Task: estimate the PBEsol on r2SCAN+rVV10 geometries result for Hf-doped rock-salt MgO (1 Hf replacing Mg, 1 Mg vacancy, 16 formula units) (lowest-energy config. found, stress = 0, SG I4/mmm, pseudocubic a ≤ b ≤ c) (remark: not checked against measurements).
Answer: average Born effective charge of Mg along the a axis 1.99 e, average Mg Born charge Z* parallel to b 1.99 e, Born effective charge along c averaged over all Mg ions 1.99 e, average Born effective charge of Hf along the a axis 4.65 e, average Hf Born charge Z* parallel to b 4.65 e and Born effective charge along c averaged over all Hf ions 4.43 e

Task: estimate the PBEsol on r2SCAN+rVV10 geometries result for rock-salt MgO with 1 Cd for Mg in 16 formula units (stress-free, space group Im-3m, pseudocubic axes a ≤ b ≤ c) (remark: not checked against measurements).
Answer: average Born effective charge of Mg along the a axis 1.99 e, average Mg Born charge Z* parallel to b 1.99 e, Born effective charge along c averaged over all Mg ions 1.99 e, average Born effective charge of Cd along the a axis 2.11 e, average Cd Born charge Z* parallel to b 2.11 e and Born effective charge along c averaged over all Cd ions 2.11 e